Simulation summary

DFT (PBE) predicts that a Sn substitutional on Mo (SnMo) (site 2 of 2) in delta-molybdenum mononitride [P6_3mc, No. 186] (12.5% Sn doping) has an electronic density of states near the Fermi level (within about 0.4 eV) of 0.481 states/eV per atom. DFT (PBE) gives Sn2Ge2Te3Se [Cm] (remark: doubtful: the gap is so narrow that the bands may be inverted) an electron band mass of 0.24 m_e.